compound	system	method	remark	log10 of the net turnover frequency in s⁻¹ at 150 °C, neglecting competing reactions	log10 of the net turnover frequency in s⁻¹ at 250 °C, neglecting competing reactions	log10 of the net turnover frequency in s⁻¹ at 350 °C, neglecting competing reactions
amorphous SiO2 with 4.1 OH per nm²	reaction O-H* + TiCl4 → O-TiCl3* + HCl at a full inhibitor layer of acetic acid (bound by AcOH + OH* → C2H3O2* + H2O; 3.4 per nm²), 1.45 nm² cell, gas at 10 Pa	transition-state theory on rev-vdW-DF2//r²SCAN+rVV10	not checked against measurements; one patch of a glass that a learned potential made; the slab has a lower form; with estimated vibrations	-9.5	-7.8	-6.6